Calculated properties

| Compound | Space group | Case | Functional | Remark | Result |
|---|---|---|---|---|---|
| amorphous InGaZnO$_4$ with 6.9 OH/nm² | - | band of the Si-H stretch of SiH3 bonded to O (the 3rd highest in wavenumber of 3 such; one mode per cell) at the reacting site after the step O-H* + SiH3(NiPr2) → O-SiH3* + HNiPr2, 1.2 nm² cell | r2SCAN+rVV10 | such values missed their lab check in r2SCAN+rVV10; one small patch, and a learned potential made the glass; the product may have lower forms | harmonic wavenumber 2123 cm-1; anharmonic wavenumber (Morse estimate) 2045 cm-1; harmonic wavenumber with D in place of H 1526 cm-1 |
| pristine Si(001)(2×1) | - | band of the Si-C stretch of CH3 bonded to Si (one mode per cell) at the reacting site after the step SiH3CH3(g) → SiH2CH3* + H* (at the two atoms of one dimer (bare Si and bare Si)), 2.4 nm² cell | DFT-PBEsol | the product may have lower forms | harmonic wavenumber 697 cm-1 |
| (101) surface of α-cristobalite SiO$_2$ with 4.9 Q³ silanols/nm² | - | band of the scissor of CH2 bonded to C and N (mixed with the antisymmetric deformation of CH3 bonded to C; 5 modes per cell) at the reacting site after the step O-H* + Hf(NEt2)4 → O-Hf(NEt2)3* + HNEt2, 1.6 nm² cell | DFT-PBEsol | such values missed their lab check in r2SCAN+rVV10; the product may have lower forms | harmonic wavenumber (intensity-weighted mean) 1420 cm-1 |
| molybdenite (MoS$_2$) | P6$_3$/mmc | N atom occupying a S lattice site paired with a Se atom occupying a S lattice site ($\mathrm{N_{S}}$–$\mathrm{Se_{S}}$), 2H polytype, at the measured lattice, charge 0, C1 symmetry, local vibrational mode: the 2nd highest of 4 | DFT-r2SCAN | - | harmonic wavenumber 564 cm-1; harmonic wavenumber (¹⁵N in place of ¹⁴N at the defect's N) 547 cm-1 |
| hydroxylated m-HfO$_2$(001) surface at a bridging OH coverage of 7.6 nm⁻² | - | band of the Mo-O stretch of O bonded to Hf and Mo (one mode per cell) at the reacting site after the step O-H* + O-MoO2Cl* → (O)2MoO2* + HCl (earlier: MoO2Cl2 binds at O-H and loses Cl as HCl), 1.1 nm² cell | rev-vdW-DF2 | such values missed their lab check in r2SCAN+rVV10; the product may have lower forms | harmonic wavenumber 806 cm-1 |
| Si$_3$N$_4$ (amorphous, surface NH$_2$: 4.3 nm⁻², surface NH: 4.3 nm⁻²) | - | loss peak (mostly the N-H stretch of hydrogen-bonded NH bonded to two Si) in the infrared difference spectrum (after less before, reacting groups only, field normal to the surface, 20 cm-1 line width) of the step N-H* + Hf(NMe2)4 → N-Hf(NMe2)3* + HNMe2, 1.2 nm² cell | r2SCAN+rVV10 | such values missed their lab check in r2SCAN+rVV10; one small patch, and a learned potential made the glass; the product may have lower forms | harmonic wavenumber 3440 cm-1 |
| adsorbate-free Ru(0001) | - | gain peak (mostly the C-H stretch of CH bonded to two C and N) in the infrared difference spectrum (after less before, reacting groups only, field normal to the surface, 20 cm-1 line width) of the step SiH3(NiPr2) → SiH3* + NiPr2*, 1.0 nm² cell | r2SCAN+rVV10 | such values missed their lab check in r2SCAN+rVV10; the product may have lower forms | harmonic wavenumber 2691 cm-1 |
| GaN | - | interstitial N paired with interstitial N ($\mathrm{N_{i}}$–$\mathrm{N_{i}}$), charge 0, C1 symmetry, further mode above the host's phonon bands: the only one, largest on an N with 4 Ga as neighbours | DFT-r2SCAN | - | harmonic wavenumber 833 cm-1 |
| hydroxylated α-Al$_2$O$_3$(0001) surface with 15.3 bridging OH groups per nm² | - | band of the O-H stretch of OH bonded to two Al (the lower in wavenumber of 2 such; one mode per cell) at the reacting site before the step O-H* + Ru(EtCp)2 → O-Ru(EtCp)* + EtCpH, 1.4 nm² cell | r2SCAN+rVV10 | such values missed their lab check in r2SCAN+rVV10 | harmonic wavenumber 3806 cm-1; anharmonic wavenumber (Morse estimate) 3619 cm-1; harmonic wavenumber with D in place of H 2769 cm-1 |
| InP | - | P-on-In antisite defect paired with a P-on-In antisite defect ($\mathrm{P_{In}}$–$\mathrm{P_{In}}$), charge 0, C1 symmetry, local vibrational mode: the 12th highest of 15 found about its light atoms, shared by the defect's P and P, in a phonon gap | DFT-r2SCAN | its lab check passed, but had no case like this; further local modes may be missing | harmonic wavenumber 213 cm-1 |
| ZnSe | - | Cl atom occupying a Se lattice site paired with a H interstitial defect ($\mathrm{Cl_{Se}}$–$\mathrm{H_{i}}$), charge 0, C2v symmetry, local vibrational mode: the 2nd highest of 4, a bend or wag of H across its bonds to Zn and Zn | HSE06 at r2SCAN's lattice | - | harmonic wavenumber (64-site cell, one k-point) 785 cm-1 |
| rhombohedral perovskite LaAlO$_3$ | - | N atom occupying an O lattice site paired with a vacancy on the Al sublattice ($\mathrm{N_{O}}$–$\mathrm{V_{Al}}$), charge +2, C1 symmetry, further mode above the host's phonon bands: the only one, largest on an O with 2 Al and 2 La as neighbours | DFT-r2SCAN | - | harmonic wavenumber 867 cm-1 |
| adsorbate-free (-111) face of monoclinic-phase ZrO$_2$ | - | band of the Mo-O stretch of O bonded to Mo and Zr (the lower in wavenumber of 2 such; one mode per cell) at the reacting site after the step MoO2Cl2 → MoO2Cl* + Cl*, 1.3 nm² cell | r2SCAN+rVV10 | such values missed their lab check in r2SCAN+rVV10; the product may have lower forms | harmonic wavenumber 845 cm-1 |
| Ge(100)-(2×1), with one OH and one H on each dimer, and every OH on the same side of the row | - | band of the Ge-O stretch of OH bonded to Ge (2 modes per cell) at the reacting site after the step O-H* + MoO2Cl2 → O-MoO2Cl* + HCl, 1.3 nm² cell | rev-vdW-DF2 | the product may have lower forms | harmonic wavenumber (intensity-weighted mean) 580 cm-1 |
| H$_2$S-covered zinc-blende ZnS(110) (one molecule per topmost Zn, degree of dissociation into SH and H equal to 1/3) | - | band of the bend of SH bonded to three Zn (the lower in wavenumber of 2 such; one mode per cell) at the reacting site after the step S-H* + HfCl4 → S-HfCl3* + HCl, 1.2 nm² cell | rev-vdW-DF2 | the product may have lower forms; less sure, as it couples to atoms that were held | harmonic wavenumber 601 cm-1 |
| MgO(111) hydroxylated to 13.1 bridging OH per nm² | - | band of the skeletal bend at N bonded to two C and Hf (mixed with the antisymmetric Hf-N stretch of N bonded to two C and Hf; rock of CH3 bonded to N; one mode per cell) at the reacting site after the step O-H* + Hf(NMe2)4 → O-Hf(NMe2)3* + HNMe2, 0.9 nm² cell | rev-vdW-DF2 | such values missed their lab check in r2SCAN+rVV10; the product may have lower forms | harmonic wavenumber 496 cm-1 |
| 4H-SiC | - | interstitial C paired with interstitial C ($\mathrm{C_{i}}$–$\mathrm{C_{i}}$), 4H polytype, charge +1, Cs symmetry, local vibrational mode: the 2nd highest of 4, shared by the defect's C and C | PBEsol at r2SCAN's lattice | - | harmonic wavenumber 1317 cm-1 |
| GaP | - | N atom occupying a P lattice site paired with a H interstitial defect ($\mathrm{N_{P}}$–$\mathrm{H_{i}}$), charge 0, C3v symmetry, local vibrational mode: the 3rd highest of 4, 2-fold degenerate | DFT-r2SCAN | - | harmonic wavenumber 483 cm-1; harmonic wavenumber (64-site cell, one k-point) 485 cm-1; harmonic wavenumber (D in place of the defect's H) 470 cm-1; harmonic wavenumber (¹⁵N in place of ¹⁴N at the defect's N) 469 cm-1 |
| clean 2×1-reconstructed Si$_{0.75}$Ge$_{0.25}$(001) surface | - | band of the scissor of PH2 bonded to Si (one mode per cell) at the reacting site after the step PH3(g) → PH2* + H* (at the two atoms of one dimer (bare Si and bare Si)), 2.4 nm² cell | DFT-PBEsol | the product may have lower forms | harmonic wavenumber 1024 cm-1 |
| adsorbate-free Ir(111) | - | band of the Ir-F stretch of F bonded to Ir (one mode per cell) at the reacting site before the step F* + H* → HF (earlier: HF dissociates at a bond to H), 1.0 nm² cell | rev-vdW-DF2 | such values missed their lab check in r2SCAN+rVV10 | harmonic wavenumber 517 cm-1 |
| HfZrO$_4$ | Pc | Al atom occupying a Hf lattice site paired with a C atom occupying an O lattice site ($\mathrm{Al_{Hf}}$–$\mathrm{C_{O}}$), polar orthorhombic phase, Hf and Zr in alternate (001) planes, charge 0, at a 3-fold site of O, C1 symmetry, local vibrational mode: the 2nd highest of 2 | HSE06 at r2SCAN's lattice | its lab check passed, but had no case like this; may lie within the host's longitudinal optical band | harmonic wavenumber 831 cm-1 |
| Mo(110), with half a layer of O in threefold hollows (2×1) | - | band of the antisymmetric Mo-O stretch of O bonded to three Mo and Si (the lower in wavenumber of 2 such; one mode per cell) at the reacting site after the step SiMe3(NMe2) → SiMe3* + NMe2*, 1.1 nm² cell | rev-vdW-DF2 | such values missed their lab check in r2SCAN+rVV10; the product may have lower forms | harmonic wavenumber 357 cm-1 |